Crystal & System & Theory & Remark & Segregation energy from the ninth atomic layer to the top atomic layer (negative if favourable) [eV] \\
\hline
H/Si(001)-(2×1) surface subjected to −3.0% in-plane biaxial strain & neutral Bi atom on Si's site, in-plane supercell area of 2.22 nm² & HSE06-D3(BJ)//r²SCAN+rVV10 & r2SCAN+rVV10 missed its lab check; a state is metallic, and so sensitive to the k-mesh; its electronic state is in doubt; the dopant has lost some of that site's bonds & -0.28 \\